First-principles data

crystal & theory & remark & refractive index at 633 nm \\
\hline
Sn$_{16.4}$Zn$_{16}$In$_{4.4}$Ga$_{3.2}$O$_{60.1}$ glass & r2SCAN with HSE06's shift & a learned potential made the glass & 2.071 \\
Zn$_{31.7}$Ga$_{11.9}$Sn$_{2.3}$O$_{54.1}$ glass & r2SCAN with HSE06's shift & a learned potential made the glass & 2.005 \\